{"formula": "beta-Si3N4", "sg": "P63/m", "case": "Zr on Si's site, net spin 1 μB at charge -1 and 0 μB at charge -2", "xc": "DD-r2SCAN", "remark": "such values missed their lab check", "energy released on relaxing charge state -1 from the equilibrium geometry of charge state -2 to its own [eV]": 1.60, "Huang–Rhys factor S for relaxation in charge state -1 from the geometry of charge state -2": 32, "effective mode energy in charge state -1, one-dimensional -1/-2 configuration coordinate [meV]": 46, "energy released on relaxing charge state -2 from the equilibrium geometry of charge state -1 to its own [eV]": 1.18, "Huang–Rhys factor S for relaxation in charge state -2 from the geometry of charge state -1": 22, "effective mode energy in charge state -2, one-dimensional -1/-2 configuration coordinate [meV]": 48}
{"formula": "Si", "case": "Cu on a lattice site (CuSi), net magnetization 1 μB (q = 0), 0 μB (q = -1)", "xc": "DD-r2SCAN", "remark": "the spin is unsure; a lower electronic state was found; such values missed their lab check", "energy released on relaxing charge state 0 from the equilibrium geometry of charge state -1 to its own [eV]": 0.11, "Huang–Rhys factor S for relaxation in charge state 0 from the geometry of charge state -1": 8.1, "effective mode energy in charge state 0, one-dimensional 0/-1 configuration coordinate [meV]": 13, "energy released on relaxing charge state -1 from the equilibrium geometry of charge state 0 to its own [eV]": 0.24, "Huang–Rhys factor S for relaxation in charge state -1 from the geometry of charge state 0": 13, "effective mode energy in charge state -1, one-dimensional 0/-1 configuration coordinate [meV]": 18}
{"formula": "monoclinic HfO2", "sg": "P21/c, No. 14", "case": "Tc-on-Hf substitution, M_tot = 1 μ_B at q = +2, M_tot = 2 μ_B at q = +1", "xc": "r²SCAN", "remark": "such values missed their lab check", "energy released on relaxing charge state +2 from the equilibrium geometry of charge state +1 to its own [eV]": 0.77, "Huang–Rhys factor S for relaxation in charge state +2 from the geometry of charge state +1": 18, "effective mode energy in charge state +2, one-dimensional +2/+1 configuration coordinate [meV]": 33, "energy released on relaxing charge state +1 from the equilibrium geometry of charge state +2 to its own [eV]": 0.86, "Huang–Rhys factor S for relaxation in charge state +1 from the geometry of charge state +2": 21, "effective mode energy in charge state +1, one-dimensional +2/+1 configuration coordinate [meV]": 34}
{"formula": "GaN", "case": "Ga interstitial (Ga_i), net magnetization 0 μB (q = +3), 1 μB (q = +2)", "xc": "r²SCAN", "remark": "such values missed their lab check", "energy released on relaxing charge state +3 from the equilibrium geometry of charge state +2 to its own [eV]": 0.72, "Huang–Rhys factor S for relaxation in charge state +3 from the geometry of charge state +2": 24, "effective mode energy in charge state +3, one-dimensional +3/+2 configuration coordinate [meV]": 25, "effective mode energy in charge state +2, one-dimensional +3/+2 configuration coordinate [meV]": 27, "spectral width of the emission at T = 0 K (h⁺ capture, initial q = +2) [eV]": 0.38}
{"formula": "α-Al2O3", "sg": "R-3c", "case": "S on O's site, net spin 1 μB at charge +1 and 0 μB at charge 0", "xc": "HSE06", "remark": "one charge is never the lowest (negative U); such values missed their lab check", "energy released on relaxing charge state +1 from the equilibrium geometry of charge state 0 to its own [eV]": 1.13, "Huang–Rhys factor S for relaxation in charge state +1 from the geometry of charge state 0": 16, "effective mode energy in charge state +1, one-dimensional +1/0 configuration coordinate [meV]": 61, "energy released on relaxing charge state 0 from the equilibrium geometry of charge state +1 to its own [eV]": 1.24, "Huang–Rhys factor S for relaxation in charge state 0 from the geometry of charge state +1": 16, "effective mode energy in charge state 0, one-dimensional +1/0 configuration coordinate [meV]": 67}
{"formula": "4H-SiC", "sg": "P63mc", "case": "Be on C's site, on the quasi-cubic site of C, net spin 1 μB at charge +3 and 0 μB at charge +2", "xc": "r²SCAN", "remark": "it has rearranged away from the named sites; a lower electronic state was found; such values missed their lab check", "energy released on relaxing charge state +3 from the equilibrium geometry of charge state +2 to its own [eV]": 0.62, "Huang–Rhys factor S for relaxation in charge state +3 from the geometry of charge state +2": 16, "effective mode energy in charge state +3, one-dimensional +3/+2 configuration coordinate [meV]": 35, "energy released on relaxing charge state +2 from the equilibrium geometry of charge state +3 to its own [eV]": 0.64, "Huang–Rhys factor S for relaxation in charge state +2 from the geometry of charge state +3": 14, "effective mode energy in charge state +2, one-dimensional +3/+2 configuration coordinate [meV]": 41}
{"formula": "alpha-quartz SiO2", "case": "Ir-on-Si substitution (IrSi), M_tot = 2 μ_B at q = +1, M_tot = 3 μ_B at q = 0, metastable state at q = +1", "xc": "DD-r2SCAN", "remark": "such values missed their lab check", "energy released on relaxing charge state +1 from the equilibrium geometry of charge state 0 to its own [eV]": 1.28, "Huang–Rhys factor S for relaxation in charge state +1 from the geometry of charge state 0": 51, "effective mode energy in charge state +1, one-dimensional +1/0 configuration coordinate [meV]": 20, "energy released on relaxing charge state 0 from the equilibrium geometry of charge state +1 to its own [eV]": 1.40, "Huang–Rhys factor S for relaxation in charge state 0 from the geometry of charge state +1": 47, "effective mode energy in charge state 0, one-dimensional +1/0 configuration coordinate [meV]": 24}
{"formula": "monoclinic ZrO2", "sg": "P21/c", "case": "Si-on-Zr substitution (SiZr), M_tot = 1 μ_B at q = +1, M_tot = 0 μ_B at q = 0, metastable state at q = 0", "xc": "HSE06", "remark": "it has rearranged away from the named sites; from an extrapolated curve; such values missed their lab check", "energy released on relaxing charge state +1 from the equilibrium geometry of charge state 0 to its own [eV]": 1.30, "Huang–Rhys factor S for relaxation in charge state +1 from the geometry of charge state 0": 34}